First-principles data

Within DFT-PBEsol, CoNi2Al4 (space group R-3m) is found to have a V/N of 12.8 Å^3/atom.
NaBaTa2O6 (space group C2/m, monoclinic) was studied in DFT (r2SCAN), where its density of electronic states g(E) within roughly 0.4 eV on either side of the Fermi level equals 0.172 states/eV per atom.
Within DFT (r2SCAN), Lu2TlF7 (space group Cmmm, orthorhombic) (remark: doubtful) is found to have a hole effective mass (harmonic mean over directions) of 5.034 m₀.
Within PBEsol+DMFT, a neutral O vacancy (site 4 of 4) in Cs2V5O13 (space group I4mm) (40-atom cell) is found to have a largest paramagnetic-state d-shell local moment at long times of 0.891 Bohr magnetons and a maximum instantaneous local moment of a d shell of 1.623 Bohr magnetons.
Measurements on undoped AgAlS2 (chalcopyrite, I-42d) find a band gap of 3.13 eV. Ti on the Ag site in chalcopyrite AgAlS2 (space group I-42d, tetragonal) (site fraction 1/10) was studied in DFT (LDA), where its calculated largest energy gap near the Fermi level equals 1.989 eV and its calculated energy gap between occupied and unoccupied states equals 0.000 eV.
A (110)-oriented slab of MnPd4Cu4 (film thickness ~11 Å, plane indexed on the ordered lattice) was studied in DFT-PBEsol, where its electron work function equals 4.96 eV.
Pt on the Cu site in quadruple perovskite LuFe4Cu3O12 (site fraction 1/6) was studied in DFT-PBEsol, where its density of electronic states g(E) within roughly 0.4 eV on either side of the Fermi level equals 0.655 states/eV per atom, its spin polarization ratio near the Fermi energy equals -33.90 %, its net magnetic moment of the simulation cell (spin only) equals 11.77 Bohr magnetons and its largest on-site spin moment equals 1.296 Bohr magnetons.
Mg3Y3RhCuZn (space group P3, trigonal) was studied in BEEF-vdW, where its density of electronic states g(E) within roughly 0.4 eV on either side of the Fermi level equals 0.786 states/eV per atom.